Mg3Ni9GeC2 (P-3m1) / DFT-r2SCAN / resistivity–mean free path product along the worst axis: 31.0 ×10⁻¹⁶ Ω m²
V₅Zn₂ (I4/mmm) / DFT-r2SCAN / resistivity–mean free path product along the worst axis: 73.6 ×10⁻¹⁶ Ω m²
CoTiTe₂ (Cmce) / r²SCAN+rVV10 / resistivity–mean free path product along the worst axis: 353 ×10⁻¹⁶ Ω m² / degree of transport spin polarisation: 36 %
MgPd₄Sn (C2/m) / DFT-r2SCAN / resistivity–mean free path product along the worst axis: 14.1 ×10⁻¹⁶ Ω m²
Mg3Zr12Ti (P4/mmm) / DFT-r2SCAN / resistivity–mean free path product along the worst axis: 29.1 ×10⁻¹⁶ Ω m²
Pt₆Zn₅Ga (Immm) / DFT-r2SCAN / resistivity–mean free path product along the worst axis: 17.4 ×10⁻¹⁶ Ω m²
Nb₄V₂Mo₃ (P-3m1) / DFT-r2SCAN / resistivity–mean free path product along the worst axis: 9.35 ×10⁻¹⁶ Ω m² / degree of transport spin polarisation: 21 %
ordered Sr₀.₂₅Ca₀.₇₅Mg₂ (R3m) / DFT-r2SCAN / resistivity–mean free path product along the worst axis: 14.9 ×10⁻¹⁶ Ω m²